First-principles data

Ca3UN4 [I4/mmm] by DD-r2SCANH with spin-orbit coupling → DD-r2SCANH minimum direct gap minus fundamental gap 0.09 eV
HfZnN2 [P3m1] by DD-r2SCANH with spin-orbit coupling → DD-r2SCANH minimum direct gap minus fundamental gap 0.37 eV